First-principles data

Ta2CrS5Se (space group Cm, no. 8), freestanding sheet, number of layers: 2 | DFT (PBEsol) (remark: doubtful) | work function 5.90 eV
CuAl5(110) surface (space group Pmmm, no. 47), slab thickness = 11.2 Å | DFT (PBEsol) | work function 4.23 eV